Calculated properties

## amorphous In-Ga-O with In:Ga = 1:1, In atom (bonded to 5 O; 2.55 Å from the defect) at interstitial H (charge -1; as a hydroxyl; nearest metals Ga at 2.4 Å, In at 2.5 Å, In at 2.6 Å, Ga at 2.6 Å and Ga at 2.8 Å)
r²SCAN results
remark: not checked against measurements; a learned potential made the glass; it may ionize in a larger cell; metals trap two of the electrons, and in HSE06 such forms are almost never as stable as charge +1; includes a lasting rearrangement of the glass; without the cell's charged background, about 0.2 eV higher per unit of positive charge; with the core hole its sign may differ
initial-state indium 1s core-electron binding energy minus its mean value in the film without defects: -0.28 eV
initial-state chemical shift of the In 1s XPS binding energy from the same atom's defect-free value: -0.15 eV

## In₂O₃ glass, reaction In-O + CH3OH → In-OCH3 + H-O of one molecule with one In-O bond, at one 2.12 Å bond picked for a low product, with the attacked In bonded to 6 O, and the leaving O to 4 In at angles of 94°, 94° and 115° to the bond
r2SCAN+rVV10 results
remark: this method missed its lab check on reaction energies; a learned potential made the glass; other bonds change too; the search is unsure in glasses with a metal; the molecule splits at another bond first; the attacked bond doesn't fully break
Gibbs energy of reaction ΔrG (25 °C, all partial pressures 1 bar): 1.04 eV
Gibbs energy of reaction ΔrG (400 °C, all partial pressures 1 bar): 1.78 eV
Gibbs energy of reaction ΔrG (900 °C, all partial pressures 1 bar): 2.72 eV

## low-cristobalite SiO₂(101) with 4.9 single silanol groups per square nanometre, reaction O-H* + Ni(EtCp)2 → O-Ni(EtCp)* + EtCpH (first ligand exchange), 1.63 nm² cell
r2SCAN+rVV10 results
R(H-C) in the transition-state geometry, new bond: 1.34 angstrom
R(Ni-O) in the transition-state geometry, new bond: 2.06 angstrom
TS bond length of the O–H bond that is cleaved: 1.30 angstrom
TS bond length r(Ni–C), shortest of 5 bonds broken in the reaction: 2.17 angstrom
TS bond length r(Ni–C), longest of 5 bonds broken in the reaction: 3.02 angstrom
lower bound on the imaginary frequency of the transition state: 1016 cm-1

## a-InGaZnO (In:Ga:Zn = 3:2:1), In atom (bonded to 6 O; 3.64 Å from the defect) at an O vacancy (charge 0; the missing O was bonded to 1 In, 1 Ga and 1 Zn; nearest metals Zn at 2.1 Å, In at 2.3 Å, Ga at 2.5 Å, Ga at 2.6 Å and Zn at 3.2 Å)
LAK on r2SCAN geometries results
remark: such values missed their lab check, which had only other elements; a learned potential made the glass
¹¹⁵In NQCC (C_Q): 213 MHz

## unsupported ultrathin film of rutile-phase TiO₂ (P42/mnm) consisting of 6 cation planes parallel to (110), 2×1 cell, bare, doped with 2 Gd for Ti and 1 O vacancy per 38 Å² cell, dopants in the outermost cation layer
r2SCAN+rVV10 results
remark: not checked against measurements; includes a lasting rearrangement of the host
solution energy (taking up bixbyite Gd2O3 and giving off rutile TiO2): 0.330 eV per Gd
dopant-induced shift in the vacuum-level step ΔE_vac (dopant side minus far side): -0.48 eV

## the reaction Co(CH2CHCH2)(CO)3(g) + Si2Cl6(g) + 2 H2(g) → CoSi2(s) + 3/2 C2H2(g) + 3 CO(g) + 6 HCl(g)
rev-vdW-DF2 results
remark: this method missed its lab check, putting depositions too far uphill
reaction energy (electronic): 8.91 eV
thermodynamic driving force as ΔG of reaction at 200 °C, each gas at 1 bar: 3.94 eV
thermodynamic driving force as ΔG of reaction at 300 °C, each gas at 1 bar: 3.01 eV
thermodynamic driving force as ΔG of reaction at 400 °C, each gas at 1 bar: 2.09 eV

## a-InGaZnO₄ cooled at a rate of 3 × 10¹² K/s, O atom (neighbours Zn at 2.04 Å (which has 4 O), In at 2.15 Å (5 O), In at 2.18 Å (5 O), In at 2.18 Å (3 O); 2.98 Å from the defect) at an O vacancy with one H 2.5 Å away (charge 0; as H on metal; the missing O was bonded to 3 In; the metals nearest to the vacant site are In at 2.1 Å, In at 2.1 Å, In at 2.2 Å, Zn at 2.9 Å and Ga at 3.5 Å)
r²SCAN results
remark: not checked against measurements; a learned potential made the glass; it may ionize in a larger cell; this form is never the stable one in HSE06
¹⁷O a_iso: -75.1 MHz
principal ¹⁷O HFCC (smallest in magnitude): -66.6 MHz
¹⁷O hyperfine tensor eigenvalue of second-largest magnitude: -67.4 MHz
¹⁷O hyperfine tensor eigenvalue of greatest magnitude: -91.3 MHz

## vacuum-separated HfO₂ (112) slab containing 8 cation planes and constructed from the tetragonal structure (space group P42/nmc), indexed on a 3.6 × 3.6 × 5.2 Å cell, with 1 × (O replaced by NH) on each face per 36 Å² cell
r2SCAN+rVV10 results
remark: not checked against measurements; it may have no barrier to the lower form; only metastable
cation interlayer relaxation Δd_2,3 vs. bulk (counted from the surface inward, top and bottom averaged): 4.8 %
cation interlayer relaxation Δd_3,4 vs. bulk (counted from the surface inward, top and bottom averaged): 0.4 %
cation interlayer relaxation Δd_4,5 vs. bulk (counted from the surface inward, top and bottom averaged): 0.0 %

## amorphous In-Zn oxide (In:Zn = 1:3), O atom (bonded to 3 Zn; to 4 Zn without the defect; 1.66 Å from the defect) at interstitial H (charge +1; as a hydroxyl; nearest metals Zn at 2.3 Å, Zn at 2.5 Å, In at 2.6 Å, In at 2.9 Å and Zn at 2.9 Å)
r²SCAN results
remark: such values missed their lab check; a learned potential made the glass; includes a lasting rearrangement of the glass
nuclear quadrupole coupling constant C_Q of ¹⁷O: 3.72 MHz
asymmetry parameter of the nuclear quadrupole interaction: 0.09

## a-InGaZnO (In:Ga:Zn = 1:4:1), In atom (bonded to 5 O; 3.41 Å from the defect) at interstitial H (charge -1; as a hydroxyl; nearest metals Zn at 2.4 Å, Ga at 2.5 Å, Zn at 2.6 Å, Ga at 2.6 Å and In at 3.1 Å)
LAK on r2SCAN geometries results
remark: such values missed their lab check, which had only other elements; a learned potential made the glass; metals trap two of the electrons, and in HSE06 such forms are almost never as stable as charge +1; includes a lasting rearrangement of the glass
¹¹⁵In NQCC (C_Q): -198 MHz

## gaseous Hf(OMe)4(AsH3), name: (arsine)tetramethoxohafnium
binary-encounter-Bethe (BEB) theory on G0W0 levels//ωB97X-D3(BJ) results
remark: not checked against measurements
ionization rate constant Kiz for Maxwellian electrons at Te = 2 eV: 7.6e-16 m³/s
ionization rate constant Kiz for Maxwellian electrons at Te = 3 eV: 6.2e-15 m³/s
ionization rate constant Kiz for Maxwellian electrons at Te = 5 eV: 4e-14 m³/s
ionization rate constant Kiz for Maxwellian electrons at Te = 10 eV: 2.1e-13 m³/s

## parallel GaSe bilayer along the AbbA BccB → AbbA CaaC sliding path, at -4% biaxial strain, sites lettered from the bottom, anions in capitals
rev-vdW-DF2 results
remark: not checked against measurements; sensitive to the choice of valence shells
shear domain wall energy (Frenkel-Kontorova model): 0.644 eV/nm
energy per unit length of a tensile strain soliton (FK model): 1.079 eV/nm
tensile soliton width (Frenkel-Kontorova model): 8.07 nm

## interstitial C near the interface of SiO2 on 4H-SiC(11-20), 2.5 Å into the amorphous SiO2 from interface 2, bonded to 2 O + 1 Si at charge +2, bonded to 2 O + 1 Si at charge -2, Fermi level at the VBM of 4H-SiC, against graphite
r²SCAN results
remark: one site in one model; includes a wider rearrangement of the stack; its rebonding leaves an atom further out short of a bond; not checked against measurements
formation energy of the -1 charge state: 5.34 eV
formation energy of the -2 charge state: 8.09 eV

## a-InGaZnO (In:Ga:Zn = 4:1:1), O atom (bonded to 3 In and 1 Ga; 3.27 Å from the defect) at an O vacancy (charge 0; the missing O was bonded to 3 In and 1 Zn; nearest metals In at 1.9 Å, In at 2.2 Å, Zn at 2.5 Å, In at 2.6 Å and Ga at 3.2 Å)
r²SCAN results
remark: such values missed their lab check; a learned potential made the glass; the sign means little, as η is near 1
nuclear quadrupole coupling constant C_Q of ¹⁷O: -2.07 MHz
asymmetry parameter of the nuclear quadrupole interaction: 0.94

## otherwise H-terminated diamond (111) surface, reaction B(CH3)3(g) → B(CH3)2* + CH3* (dissociative adsorption) at two neighbouring top atoms (bare C and bare C), 0.88 nm² cell
transition-state theory on rev-vdW-DF2//r2SCAN+rVV10 results
remark: r2SCAN+rVV10 missed its lab check on barriers; a spin crossing wasn't calculated
log10 of the rate constant in s⁻¹ from the adsorbed state at 700 °C: 11.4
log10 of the rate constant in s⁻¹ from the adsorbed state at 900 °C: 11.8
log10 of the rate constant in s⁻¹ from the adsorbed state at 1100 °C: 12.1

## gaseous Bi(NMe2)2, name: bis(dimethylamido)bismuth
binary-encounter-Bethe (BEB) theory on G0W0 levels//ωB97X-D3(BJ) results
remark: not checked against measurements
peak position of the electron-impact ionization cross section: 68 eV

## MgO (Fm-3m), Na on Mg's site next to Na on Mg's site, charge -1, spin 1/2, about C2v symmetry, nucleus: Mg with 6 O at 2.09 to 2.11 Å, 3.43 Å from the atom with the most spin, mean of 2 alike
r2SCAN on HSE06 geometries results
remark: HSE06, which gave the structure, may spread the hole too far; the isotropic part lacks core polarization
isotropic part of the ²⁵Mg hyperfine tensor: 0.71 MHz
anisotropic ²⁵Mg hyperfine coupling constant b (A∥ = a + 2b): -0.08 MHz

## gaseous ZnF(NH2), name: amidofluorozinc
binary-encounter-Bethe (BEB) theory on G0W0 levels//ωB97X-D3(BJ) results
remark: not checked against measurements
100 eV total electron ionisation (EI) cross-section: 6.81 Å²
200 eV total electron ionisation (EI) cross-section: 6.22 Å²
500 eV total electron ionisation (EI) cross-section: 4.24 Å²
1000 eV total electron ionisation (EI) cross-section: 2.77 Å²

## reactant complex of the gas-phase insertion Ti(N(CH3)2)2Cl2 + SiF2 → Ti(N(CH3)2)2(SiClF2)Cl, singlet
PW6B95-D3(BJ)//ωB97X-D3(BJ) results
remark: not checked against measurements
enthalpy relative to the separated reactants at 298 K: -38.9 kJ/mol

## cubic Cu (copper) (Fm3̄m, No. 225), [001] step on the (110) surface, unreconstructed, one layer high
r2SCAN+rVV10 on rescaled PBEsol geometries results
remark: this method missed its lab check; not converged with the slab's thickness or the k-mesh; sensitive to numerical error, as the lowest step costs so little
step energy anisotropy β(this step)/β(step ∥ [11̄0]): 6.47

## CH₂OH* on PF₃-precovered Mo(110), 3.6 PF₃ nm⁻², 1.12 nm² cell
rev-vdW-DF2 results
minimum bond length from adsorbed-species carbon to surface molybdenum: 2.26 angstrom
minimum bond length from adsorbed-species oxygen to surface molybdenum: 2.24 angstrom
maximum C–H bond distance in the adsorbate: 1.13 angstrom
adsorbate C–O bond length: 1.49 angstrom
adsorbate O–H bond length: 0.98 angstrom

## RuTi (Pm-3m), (110) surface, 17.3 Å slab, relaxed in the 1×1 cell, cut between atomic planes 2.17 Å apart, with Ru and Ti outermost on both sides, for the Ru atom 0.15 Å below the outermost atom
r²SCAN results
atomic displacement along the outward surface normal from the bulk-truncated position: -0.15 angstrom
displacement parallel to the surface from the ideal bulk site: 0.00 angstrom
QTAIM atomic charge: -1.37 e
minimum Ru-Ti distance: 2.516 angstrom

## one Br atom on free-standing monolayer 1H-WS2 with two S vacancies, one in each face and as close as they can be, where it lands
r2SCAN+rVV10 results
distance from the midplane of the sheet: 1.96 angstrom
QTAIM charge of Br: -0.39 e
magnetic moment in the PAW sphere of Br: 0.00 μB
nearest-neighbour Br(guest)–W(sheet) separation: 2.58 angstrom
max. atomic displacement (sheet): 0.23 angstrom
total spin magnetic moment: 1 μB

## monoclinic ZrO2 (P21/c), C on O's site next to Ca on Zr's site, charge -1, spin 1/2, on the O site with 3 Zr at a mean 2.09 Å, about C1 symmetry, nucleus: C with 1 O at 1.44 Å and 2 Zr at 2.15 to 2.25 Å, part of the defect and with the most spin
PBEsol on HSE06 geometries results
A_iso(¹³C): 55.5 MHz
anisotropic ¹³C HFC A_aniso (A∥ = A_iso + 2A_aniso): 54.6 MHz
site spin magnetisation (Voronoi-cell integration): 0.626 electrons